First-principles data

Q: What does PBEsol on HSE06 geometries give for a pair made of Cl on the O site and Mg on the Zr site in monoclinic zirconium dioxide (charge -2, spin 1/2, on the O site with 3 Zr at a mean 2.09 Å, about C1 symmetry, nucleus: Zr with 7 O at 2.04 to 2.30 Å, 5.63 Å from the atom with the most spin) (remark: hardly checked against measurements for such a metal; the orbital term is left out, and may be large; the isotropic part lacks core polarization)?
A: The axial hyperfine parameter b of ⁹¹Zr (defined by A∥ = a + 2b) is 0.55 MHz.